crystal & symmetry & method & formation energy from the elements [eV per atom] \\
\hline
SrZr2NbN5 & Pnma & r²SCAN & -1.53 \\
LiSr$_{2}$HgSnBi & P3m1, #156 & r²SCAN & -0.81 \\
BaSrAuN & Cmcm, #63 & r²SCAN+rVV10 & -0.76 \\
Nb$_{3}$InBi & I4/mmm, #139 & r²SCAN+rVV10 & 0.05 \\
LiSrP & F$\bar{4}$3m, #216 & r²SCAN & -1.02 \\
Pb$_{7}$C$_{2}$ & P$\bar{1}$, #2 & r²SCAN & 0.04 \\
In9B & P21/m & r²SCAN & 0.04 \\
RuWO$_{5}$ & C2, #5 & r²SCAN+rVV10 & -1.82 \\
Mn$_{4}$Al$_{9}$ & P6$_{3}$/mmc, #194 & r²SCAN & -0.18 \\
NiTiB$_{6}$N$_{6}$F$_{6}$ & P312, #149 & r²SCAN & -2.05 \\
MgCu23Al8 & Fm-3m & r²SCAN & -0.18 \\
CaNiMoO$_{6}$ & P$\bar{1}$, #2 & r²SCAN+U & -2.00 \\